- CdCuOS in P4/nmm, +1.5% biaxial strain in the (100) plane: LDA calculated electronic band gap 0.00 eV